Simulation summary

HSE06 gives Ca2IrGaO6 in C2/m, No. 12 a total magnetic moment per atom of 0.20 μB/atom.

HSE06+D3 predicts that C18H24N2O4 in P-1, No. 2 (at 2 GPa) has a calculated E_gap of 1.60 eV.

r2SCAN+D3(BJ) gives C4H10Br2CuN10 in P-1, No. 2 (at 2 GPa) a largest H–ligand distance in the first coordination shell of 1.088 Å and a volume strain εV of -8.373 %.

PBEsol predicts that Zr6B3N2 in C2/m, No. 12 has a calculated E_gap of 0.00 eV.

SevenNet-0 (machine-learned potential) gives Ti2Cu2Co2ZnAl in P-4m2, No. 115 (remark: without LO-TO splitting) a highest phonon wavenumber at q = 0 (without LO–TO splitting) of 279 cm^-1.

rVV10 gives C5FeS5 in C2/c, No. 15 a cell volume per atom of 22.2 Å^3/atom.

BLYP gives Cd6SnS3Se4 in Cm, No. 8 a D(E) averaged from about 0.4 eV below to about 0.4 eV above EF of 0.075 states/eV per atom.

SG4 predicts that Ga7N2P5 in I-4m2, No. 119 has a cell volume per atom of 17.2 Å^3/atom.

HSE06 gives Mn2C in P63/mmc, No. 194 a bulk modulus of 369 GPa.

PBEsol predicts that Al2Ga3P4As in R3m has an electron band mass of 0.35 m0.

PBEsol gives Pt2In in P63/mmc, No. 194 (+2% biaxial strain in the (0001) plane, other dimensions held) a D(E) averaged from about 0.2 eV below to about 0.2 eV above EF of 0.365 states/eV per atom, an elastic strain energy of 19.56 meV per atom and an average in-plane normal stress (+ tensile, − compressive) of 8.855 GPa.

PBEsol predicts that inverse Heusler Fe2CoGe has a lowest Γ-point phonon frequency excluding acoustic modes (imaginary reported as negative) of 216.9 cm^-1.

PBEsol gives Mn5Ir4 in I4/mmm, No. 139 (remark: not the ground state; doubtful) a total magnetic moment per atom of 0.80 μB/atom.

r2SCAN gives MgNiC2O6 in R-3, No. 148 (remark: doubtful) an electron band mass of 3.65 m0.

PBEsol predicts that Al2BAs3 in Imm2, No. 44 (+2.25% shear strain between [001] and [100]) (remark: without LO-TO splitting) has a highest phonon wavenumber at q = 0 (without LO–TO splitting) of 598 cm^-1.

r2SCAN predicts that Er2CF2 in P-3m1, No. 164 has a maximum local spin moment of 2.788 Bohr magnetons.

PBEsol gives CoAg5Al in I4mm, No. 107 a density of 9.539 g/cm³, an average nearest-neighbor distance ⟨dNN⟩ of 2.742 Å, a lattice parameter along the a axis of 2.845 Å, a c-axis lattice parameter of 26.89 Å and an average of the 12 shortest interatomic distances from the Ag site of 2.823 Å.

SevenNet-l3i5 (machine-learned potential) predicts that double perovskite Ba2CuOsO6 (-1.5% biaxial strain in the (001) plane) has a cell volume per atom of 14.1 Å^3/atom.

PBEsol gives V2MoSn in Ama2, No. 40 (+1.5% biaxial strain in the (010) plane, other dimensions held) an elastic strain energy of 8.897 meV per atom and an average in-plane normal stress (+ tensile, − compressive) of 6.231 GPa.

PET-OMAD-S (machine-learned potential) gives AuLi2 in Pnma, No. 62 a cell volume per atom of 14.9 Å^3/atom.

As measured, ScCo2Sn (Fm-3m) has a saturation moment per atom of 0.255 μB (at 4.2 or 5 K). HSE12s gives Heusler ScCo2Sn a total magnetic moment per atom of 0.77 μB/atom.

SCAN predicts that PtNi3Si2 in P-6m2, No. 187 (at 3 GPa) has a cell volume per atom of 11.5 Å^3/atom.

HSE06 gives In2Se (indium(I) selenide) in Fmm2, No. 42 (at 1.5 GPa) a D(E) averaged from about 0.2 eV below to about 0.2 eV above EF of 0.298 states/eV per atom and an average vF of 8.488 10⁵ m/s.

In experiments on BiVO4 (phase not stated), the refractive index is 2.45 (at 670 nm, mean index). HSE06+BSE gives tetragonal scheelite bismuth vanadate in I41/a, No. 88 a lowest direct exciton binding energy of 0.298 eV, a first bright exciton energy EX of 3.041 eV, a photon energy at which the absorption coefficient reaches 10 μm⁻¹ of 2.872 eV, a reflectivity at 589 nm of 21.70 % and a real part of the complex refractive index at 589 nm of 2.744.